4-cation-layer free-standing (110) slab of α-PbO2-structured TiO2 (Pbcn), indexed on a 4.5 × 5.5 × 4.9 Å cell, with 3 H2O taken up on each face per 35 Å² cell | one-shot HSE06 on r2SCAN+rVV10 orbitals and geometries (remark: not checked against measurements; some molecules are loosely bound and turn easily; sensitive to the arrangement of H; one-shot gaps come out too wide in this compound; the k-mesh can miss a band edge) | EEA on the high-vacuum-level side of the film 3.26 eV | depth of the conduction band minimum below the lower of the two surface vacuum levels 2.85 eV | computed electronic band gap (counting any surface states) 4.8 eV
a free-standing (101) film of 6 cation layers cut from anatase (I41/amd) TiO2, 2×1 cell, bare, doped with 1 Ce for Ti per 39 Å² cell, dopants in the outermost cation layer | one-shot HSE06 on r2SCAN+rVV10 orbitals and geometries (remark: not checked against measurements; one-shot gaps come out too wide in this compound; the k-mesh can miss a band edge) | electron affinity χ on the dopant side 2.73 eV | far-side electron affinity 4.20 eV | computed electronic band gap (counting any surface states) 4.2 eV
free-standing (100) slab of antipolar orthorhombic (Pbca) Hf0.5Zr0.5O2 with 6 cation layers, indexed on a 10.0 × 5.2 × 5.1 Å cell, Hf and Zr in alternate planes, with 2 NH3 taken up on each face per 27 Å² cell | one-shot HSE06 on r2SCAN+rVV10 orbitals and geometries (remark: not checked against measurements; the lowest empty level may be a vacuum state; sensitive to the arrangement of H; the k-mesh can miss a band edge) | depth of the conduction band minimum below the vacuum level, averaged over both faces 0.56 eV | computed electronic band gap (counting any surface states) 4.8 eV
isolated slab with 8 metal-atom layers built from bulk ferroelectric Pca21 ZrO2 in the (011) orientation, polar axis c, with 3 HCl taken up on each face per 38 Å² cell | r2SCAN+rVV10 (remark: not checked against measurements; it may have no barrier to the lower form; sensitive to the arrangement of H; only metastable; the k-mesh can miss a band edge) | EA of the negatively polarized surface 4.60 eV
(110) slab in vacuum with 10 cation layers cleaved from bulk rock-salt AlN (space group Fm-3m), 2×2 cell, with 2 HF taken up on each face per 46 Å² cell | one-shot HSE06 on r2SCAN+rVV10 orbitals and geometries (remark: not checked against measurements; sensitive to the arrangement of H; the k-mesh can miss a band edge) | average bulk-based EA of the two surfaces -0.17 eV